{"compound": "YN", "space_group": "Fm-3m", "system": "(001) surface, 12.1 Å film", "method": "PBE", "remark": "doubtful: it includes the strain energy of another functional's geometry", "E_surf [J m-2]": 0.91}
{"compound": "Be2Cd3Hg3S12Zn4", "space_group": "#8", "method": "r2SCAN", "V/N [Å³ per atom]": 21.5}
{"compound": "Cd2Te3Zn", "space_group": "#44", "system": "(010) slab, 6.7 Å film", "method": "HSE06@PBE", "ionisation energy [eV]": 5.53}
{"compound": "InN4Sc2Y", "space_group": "#10", "method": "r2SCAN", "a-axis lattice constant [Å]": 5.665, "b [Å]": 3.297, "unit cell dimension c [Å]": 5.725}
{"compound": "spinel Cu2GeO4", "method": "vdW-DF-cx", "V/N [Å³ per atom]": 10.8}
{"compound": "In2PSb", "space_group": "#115", "method": "PBE", "calculated electronic band gap [eV]": 0.00}
{"compound": "Co2GaZr Heusler alloy", "system": "aluminum substitutional on gallium (Al(Ga)), 1 in 8", "method": "PBEsol", "substitutional energy [eV]": -0.24}
{"compound": "GeSi7", "space_group": "#6", "method": "PBEsol", "a-axis lattice constant [Å]": 7.742, "b [Å]": 3.872, "unit cell dimension c [Å]": 10.91, "angle between the a and c axes of the conventional cell [degrees]": 90.00}
{"compound": "fct CoPt", "system": "(101) slab, 13.1 Å film", "method": "PBEsol", "magnetic moment [μB per atom]": 1.19}
{"compound": "As4S3Se3", "system": "sheet", "method": "PBE", "remark": "doubtful", "ionisation energy [eV]": 5.25}
{"compound": "La4Sb3", "space_group": "I-43d", "system": "neutral Sb vacancy, 28-atom cell", "method": "PBE", "electronic DOS in a window of about ±0.4 eV centered on the Fermi energy [states/eV per atom]": 1.057}
{"compound": "tetragonal LaC2", "space_group": "I4/mmm", "method": "PBE", "a-axis lattice constant [Å]": 3.950, "unit cell dimension c [Å]": 6.571, "lab value": "a = 3.93, c = 6.57 Å (CaC2 type)"}
{"compound": "LuOBiS2", "space_group": "P4/nmm", "system": "sheet, 2 layers", "method": "PBE+D3(BJ)", "ionisation energy [eV]": 4.89}
{"compound": "IrPt4", "space_group": "#87", "system": "(001) slab, 5.9 Å film", "method": "PBE", "electronic DOS in a window of about ±0.2 eV centered on the Fermi energy [states/eV per atom]": 1.827}
{"compound": "Be2BrN2Y", "space_group": "#187", "method": "PBE", "remark": "doubtful", "electronic DOS in a window of about ±0.4 eV centered on the Fermi energy [states/eV per atom]": 0.281}
{"compound": "GeO2", "space_group": "P43212", "system": "(100) surface, 5.0 Å film", "method": "HSE06", "ionisation energy [eV]": 9.73}